Calculated properties

According to DFT-r2SCAN, nickel at the Σ5 (001) twist grain boundary in face-centered cubic rhodium (one solute atom per 0.72 nm²) (remark: not checked against measurements) has a free-surface segregation energy from a substitutional site in bulk Rh (negative if bound) (solute at its most stable site on either fracture surface) of -0.17 eV.

According to DFT-r2SCAN, Al at the Rh(111)/TiN(111) coincidence interface with Ti-terminated TiN (one solute atom per 1.00 nm², matched at 16:13 surface cells, rotated by 13.9°, TiN strained by -0.4% and -0.4%) (remark: not checked against measurements; an idealized interface, with no sites tried inside the TiN; the conductor would break within itself first) has a free-surface segregation energy from a substitutional site in bulk Rh (negative if bound) (solute on the TiN fracture surface) of 2.02 eV.

At the DFT-r2SCAN level, S at the metal/ceramic-type coincidence boundary joining Rh(111) to the Si-terminated (111) face of 3C-SiC (one solute atom per 0.75 nm², matched at 4:3 surface cells, rotated by 30°, SiC strained by 0.7% and 0.7%) (remark: not checked against measurements; an idealized interface, with no sites tried inside the SiC; the conductor would break within itself first; includes a transfer of charge that parted faces wouldn't have) shows a free-surface segregation energy from a substitutional site in bulk Rh (negative if bound) (solute on the SiC fracture surface) of -3.45 eV.